Task: estimate the r2SCAN meta-GGA result for Au1 Pt1 Zn2 (Pmmm, no. 47).
Answer: C11 222 GPa, C12 153 GPa, C13 123 GPa, C22 197 GPa, C23 136 GPa and C33 236 GPa